Crystal; Symmetry; Theory; Remark; Result
YAuZnAl2; I4mm, tetragonal; PET-MAD-S 1.6 (machine-learned potential); -; "second-order elastic constant C44 45.83 GPa; Poisson's ratio from the Hill-averaged bulk and shear moduli 0.313; aggregate compressional wave velocity VP 4.511 km s⁻¹; speed of sound (shear waves, polycrystal) 2.351 km s⁻¹; ΘD (elastic) 293.6 K"
TiW2Nb3C3; R3, rhombohedral; MACE-MPA-0 (machine-learned potential); -; "second-order elastic constant C44 60.11 GPa; Poisson's ratio from the Hill-averaged bulk and shear moduli 0.345; aggregate compressional wave velocity VP 5.821 km s⁻¹; speed of sound (shear waves, polycrystal) 2.832 km s⁻¹; ΘD (elastic) 400.1 K"
CsNaCdS2; I-4m2, tetragonal; PET-OMat-S (machine-learned potential); -; "second-order elastic constant C44 4.22 GPa; Poisson's ratio from the Hill-averaged bulk and shear moduli 0.290; aggregate compressional wave velocity VP 2.932 km s⁻¹; speed of sound (shear waves, polycrystal) 1.595 km s⁻¹; ΘD (elastic) 172.2 K"
L12 TiZn3; Pm-3m; LDA; -; "second-order elastic constant C44 90.23 GPa; Poisson's ratio from the Hill-averaged bulk and shear moduli 0.313; aggregate compressional wave velocity VP 5.208 km s⁻¹; speed of sound (shear waves, polycrystal) 2.719 km s⁻¹; ΘD (elastic) 377.1 K"
RbAu3Si; R3m; optB88-vdW; -; "second-order elastic constant C44 20.11 GPa; Poisson's ratio from the Hill-averaged bulk and shear moduli 0.363; aggregate compressional wave velocity VP 3.102 km s⁻¹; speed of sound (shear waves, polycrystal) 1.437 km s⁻¹; ΘD (elastic) 167.6 K"
SrPdF6; R-3m, rhombohedral; PET-MAD-S 1.6+D3(BJ) (machine-learned potential); -; "second-order elastic constant C44 34.06 GPa; Poisson's ratio from the Hill-averaged bulk and shear moduli 0.328; aggregate compressional wave velocity VP 4.573 km s⁻¹; speed of sound (shear waves, polycrystal) 2.316 km s⁻¹; ΘD (elastic) 329.2 K"
Hg6S5Se; P3m1, trigonal; Stillinger-Weber (force field); -; "second-order elastic constant C44 20.89 GPa; Poisson's ratio from the Hill-averaged bulk and shear moduli 0.342; aggregate compressional wave velocity VP 3.513 km s⁻¹; speed of sound (shear waves, polycrystal) 1.724 km s⁻¹; ΘD (elastic) 195.6 K"
K4HgSb2; R-3m, rhombohedral; PET-OMAD-S+D3(BJ) (machine-learned potential); -; "second-order elastic constant C44 4.05 GPa; Poisson's ratio from the Hill-averaged bulk and shear moduli 0.311; aggregate compressional wave velocity VP 2.614 km s⁻¹; speed of sound (shear waves, polycrystal) 1.369 km s⁻¹; ΘD (elastic) 133.3 K"
Sc2Co3Pt; R-3m, rhombohedral; SevenNet-l3i5 (machine-learned potential); -; "second-order elastic constant C44 40.88 GPa; Poisson's ratio from the Hill-averaged bulk and shear moduli 0.364; aggregate compressional wave velocity VP 4.958 km s⁻¹; speed of sound (shear waves, polycrystal) 2.296 km s⁻¹; ΘD (elastic) 313.8 K"
Cd3ZnS2Te2; P3m1, trigonal; GGA-PBEsol; -; "second-order elastic constant C44 13.02 GPa; Poisson's ratio from the Hill-averaged bulk and shear moduli 0.356; aggregate compressional wave velocity VP 3.680 km s⁻¹; speed of sound (shear waves, polycrystal) 1.742 km s⁻¹; ΘD (elastic) 192.8 K"
Ca2Cu; I4/mmm; SevenNet-0 (machine-learned potential); -; "second-order elastic constant C44 14.06 GPa; Poisson's ratio from the Hill-averaged bulk and shear moduli 0.301; aggregate compressional wave velocity VP 4.229 km s⁻¹; speed of sound (shear waves, polycrystal) 2.258 km s⁻¹; ΘD (elastic) 246.6 K"
BaCa2MgO; P4/mmm; MACE-MPA-0 (machine-learned potential); -; "second-order elastic constant C44 22.56 GPa; Poisson's ratio from the Hill-averaged bulk and shear moduli 0.286; aggregate compressional wave velocity VP 4.234 km s⁻¹; speed of sound (shear waves, polycrystal) 2.317 km s⁻¹; ΘD (elastic) 251.9 K"
BaSr2Ca3; P4/mmm; PET-MAD-S 1.6 (machine-learned potential); -; "second-order elastic constant C44 14.82 GPa; Poisson's ratio from the Hill-averaged bulk and shear moduli 0.308"
Ba2Sc2Si2O; I4/mmm, tetragonal; GGA-PBEsol; -; "second-order elastic constant C44 19.94 GPa; Poisson's ratio from the Hill-averaged bulk and shear moduli 0.191; aggregate compressional wave velocity VP 4.464 km s⁻¹; speed of sound (shear waves, polycrystal) 2.758 km s⁻¹; ΘD (elastic) 315.6 K"
InAl4As4Sb; I-4m2, tetragonal; PET-MAD-S 1.6 (machine-learned potential); -; "second-order elastic constant C44 44.41 GPa; Poisson's ratio from the Hill-averaged bulk and shear moduli 0.268; Vickers hardness HV from an empirical formula 5.077 GPa; aggregate compressional wave velocity VP 5.005 km s⁻¹; speed of sound (shear waves, polycrystal) 2.816 km s⁻¹; ΘD (elastic) 318.0 K"
Ba6MoWO12; R-3, rhombohedral; PET-OMat-S (machine-learned potential); -; "second-order elastic constant C44 20.19 GPa; highest Γ-point phonon frequency of the simulation cell 725.9 cm^-1; mixing energy relative to Ba3MoO6 and Ba3WO6 in the R-3 structure 1.612 meV per atom; Poisson's ratio from the Hill-averaged bulk and shear moduli 0.359; aggregate compressional wave velocity VP 4.483 km s⁻¹; speed of sound (shear waves, polycrystal) 2.105 km s⁻¹"
LaFBrI; R3m; SevenNet-l3i5+D3(BJ) (machine-learned potential); -; "second-order elastic constant C44 3.40 GPa; Poisson's ratio from the Hill-averaged bulk and shear moduli 0.310"
Mo4InC2As; P-6m2, hexagonal; PET-OMAD-S (machine-learned potential); -; "second-order elastic constant C44 96.58 GPa; Poisson's ratio from the Hill-averaged bulk and shear moduli 0.320; aggregate compressional wave velocity VP 5.612 km s⁻¹; speed of sound (shear waves, polycrystal) 2.888 km s⁻¹; ΘD (elastic) 401.4 K"
SrBaF4; R-3m, rhombohedral; PET-MAD-S 1.6 (machine-learned potential); -; "second-order elastic constant C44 32.07 GPa; Poisson's ratio from the Hill-averaged bulk and shear moduli 0.298; aggregate compressional wave velocity VP 4.812 km s⁻¹; speed of sound (shear waves, polycrystal) 2.579 km s⁻¹; ΘD (elastic) 327.3 K"
Fe5Ni; P4/mmm; GGA-PBEsol; not the ground state; "second-order elastic constant C44 75.36 GPa; largest on-site spin moment 2.357 Bohr magnetons"
NaGaSnO4; I-4; MACE-MPA-0 (machine-learned potential); -; "second-order elastic constant C44 27.22 GPa; Poisson's ratio from the Hill-averaged bulk and shear moduli 0.294; aggregate compressional wave velocity VP 4.257 km s⁻¹; speed of sound (shear waves, polycrystal) 2.299 km s⁻¹; ΘD (elastic) 298.7 K"
BeCdSi2As4; I-4; PET-OMAD-S (machine-learned potential); -; "second-order elastic constant C44 52.19 GPa; Poisson's ratio from the Hill-averaged bulk and shear moduli 0.264; aggregate compressional wave velocity VP 5.144 km s⁻¹; speed of sound (shear waves, polycrystal) 2.912 km s⁻¹; ΘD (elastic) 348.5 K"
NaSr2TlCl6; R3, rhombohedral; PET-OMAD-S (machine-learned potential); -; "second-order elastic constant C44 9.25 GPa; Poisson's ratio from the Hill-averaged bulk and shear moduli 0.367; aggregate compressional wave velocity VP 3.085 km s⁻¹; speed of sound (shear waves, polycrystal) 1.412 km s⁻¹; ΘD (elastic) 151.2 K"
Cs2YScS4; P-3m1, trigonal; PET-OMat-S (machine-learned potential); -; "second-order elastic constant C44 23.46 GPa; Poisson's ratio from the Hill-averaged bulk and shear moduli 0.250; aggregate compressional wave velocity VP 4.435 km s⁻¹; speed of sound (shear waves, polycrystal) 2.560 km s⁻¹; ΘD (elastic) 279.4 K"
B2PSb; R3m; PET-OMAD-S (machine-learned potential); -; "second-order elastic constant C44 81.42 GPa; Poisson's ratio from the Hill-averaged bulk and shear moduli 0.221; Vickers hardness HV from an empirical formula 13.31 GPa; aggregate compressional wave velocity VP 7.041 km s⁻¹; speed of sound (shear waves, polycrystal) 4.212 km s⁻¹; ΘD (elastic) 568.2 K"
AgGa3As2Se2; P-4m2; PET-OMAD-S (machine-learned potential); -; "second-order elastic constant C44 34.41 GPa; Poisson's ratio from the Hill-averaged bulk and shear moduli 0.301; aggregate compressional wave velocity VP 4.211 km s⁻¹; speed of sound (shear waves, polycrystal) 2.245 km s⁻¹; ΘD (elastic) 260.6 K"
LaAgOSe; P4/nmm, tetragonal; MACE-MPA-0 (machine-learned potential); -; "second-order elastic constant C44 25.48 GPa; Poisson's ratio from the Hill-averaged bulk and shear moduli 0.300; aggregate compressional wave velocity VP 3.958 km s⁻¹; speed of sound (shear waves, polycrystal) 2.114 km s⁻¹; ΘD (elastic) 258.5 K"
Zr2CrZn3; R-3m, rhombohedral; MACE-MPA-0 (machine-learned potential); -; "second-order elastic constant C44 58.09 GPa; highest Γ-point phonon frequency of the simulation cell 240.6 cm^-1; Poisson's ratio from the Hill-averaged bulk and shear moduli 0.301; aggregate compressional wave velocity VP 4.573 km s⁻¹; speed of sound (shear waves, polycrystal) 2.440 km s⁻¹; ΘD (elastic) 318.3 K"
MgSc3Co2; P4/mmm, tetragonal; GGA-PBEsol; -; "second-order elastic constant C44 48.62 GPa; largest on-site spin moment 0.584 Bohr magnetons; Poisson's ratio from the Hill-averaged bulk and shear moduli 0.273; aggregate compressional wave velocity VP 5.400 km s⁻¹; speed of sound (shear waves, polycrystal) 3.019 km s⁻¹; ΘD (elastic) 385.8 K"
In4Al2PN5; P3m1, trigonal; GGA-PBEsol; -; "second-order elastic constant C44 42.78 GPa; Poisson's ratio from the Hill-averaged bulk and shear moduli 0.320; Vickers hardness HV from an empirical formula 7.994 GPa; aggregate compressional wave velocity VP 5.952 km s⁻¹; speed of sound (shear waves, polycrystal) 3.064 km s⁻¹; ΘD (elastic) 413.5 K"
KAuCl2; R-3m, rhombohedral; PBEsol+D3(BJ); doubtful: it relaxed to a cell whose proportions differ from the given one's by over 8%; second-order elastic constant C44 -2.57 GPa
InGa2Al3P6; P3m1, trigonal; PET-OMat-S (machine-learned potential); -; "second-order elastic constant C44 36.53 GPa; Poisson's ratio from the Hill-averaged bulk and shear moduli 0.257; Vickers hardness HV from an empirical formula 6.521 GPa; aggregate compressional wave velocity VP 6.310 km s⁻¹; speed of sound (shear waves, polycrystal) 3.609 km s⁻¹; ΘD (elastic) 427.7 K"